Simulation summary

- La2Si2O7 with an amorphous structure, one Ar atom, at one cell's bottleneck, in a ring of 4 La, 1 Si and 5 O atoms, centred 1.68 Å from the nearest atom of the undisturbed glass, closest contact Ar to O 2.60 Å, at the transition state: r2SCAN+rVV10 (remark: a learned potential made the glass; bonds of the glass change; one of the path's saddles is unconfirmed, so the barrier may be too low) Bader charge of Ar -0.01 e, largest displacement of an atom of the glass 1.58 Å, strain energy of the glass 1.70 eV